Computed values

formula & space group & theory & result \\
\hline
Sc$_{2}$NiPd & #123 & r²SCAN & Sc 3d partial density of states at the Fermi level per eV per Sc atom 0.60; Ni 3d partial density of states at the Fermi level per eV per Ni atom 0.45; Pd 4d partial density of states at the Fermi level per eV per Pd atom 0.17 \\
Ca$_{3}$SbP & #59 & r²SCAN+rVV10 & C$_{44}$ 27.0 GPa; C$_{55}$ 39.9 GPa; C$_{66}$ 29.2 GPa \\